Computed values

a-InGaZnO$_{4}$ with interstitial H, Q = +1, μ$_{3}$-hydroxo, r(Zn–O) = 1.98, 2.25 Å, r(Ga–O) = 2.01 Å, shortest r(H···O′) = 1.7 Å; r²SCAN (remark: a learned potential made the glass; this method's wavenumbers just missed their lab check); ν_O-H (harmonic): 3216 1/cm; oxygen–hydrogen bond length: 0.989 Å; Bader charge of the hydrogen atom: 0.62 e